Computed values

formula, symmetry, functional, result
cubic AuAg, Pm-3m, DFT-PBEsol, D_calc 14.98 g cm⁻³; mean nearest-neighbour distance 2.800 Å; cell length a 3.233 Å; shortest interatomic distance involving Au 2.800 Å
tetragonal Ba4PbO5, I4, DFT-PBEsol, D_calc 6.835 g cm⁻³; mean nearest-neighbour distance 2.582 Å; cell length a 8.556 Å; unit-cell edge length c 5.553 Å; average of the 6 shortest interatomic distances from the Ba site 2.738 Å
trigonal Y3PdCd2, P-3m1, DFT (r2SCAN), D_calc 6.792 g cm⁻³; mean nearest-neighbour distance 3.115 Å; cell length a 5.143 Å; unit-cell edge length c 6.382 Å; average of the 8 shortest interatomic distances from the Pd site 3.134 Å
orthorhombic HfCr2N, Cmmm, DFT (r2SCAN), D_calc 10.06 g cm⁻³; mean nearest-neighbour distance 2.027 Å; unit-cell parameter b 7.534 Å; unit-cell edge length c 2.979 Å; average of the 2 shortest interatomic distances from the Cr site 1.976 Å
tetragonal AuCu2Al, P4/mmm, DFT (r2SCAN), D_calc 10.66 g cm⁻³; mean nearest-neighbour distance 2.673 Å; cell length a 3.781 Å; unit-cell edge length c 3.826 Å; average of the 12 shortest interatomic distances from the Au site 2.684 Å
monoclinic InSbSeTe2, C2, DFT-PBEsol, "D_calc 6.218 g cm⁻³; mean nearest-neighbour distance 2.752 Å; cell length a 11.28 Å; unit-cell parameter b 7.270 Å; unit-cell edge length c 7.436 Å; ∠(a, c) of the conventional cell 91.11 °"
tetragonal NaCd2AlTe4, I-42m, DFT-PBEsol, D_calc 4.787 g cm⁻³; mean nearest-neighbour distance 2.718 Å; cell length a 6.724 Å; unit-cell edge length c 12.05 Å; average of the 4 shortest interatomic distances from the Na site 2.996 Å
monoclinic Pb3MgTeSSe2, C2/m, DFT (r2SCAN), "D_calc 7.167 g cm⁻³; mean nearest-neighbour distance 2.967 Å; cell length a 28.37 Å; unit-cell parameter b 4.277 Å; unit-cell edge length c 7.388 Å; ∠(a, c) of the conventional cell 95.04 °"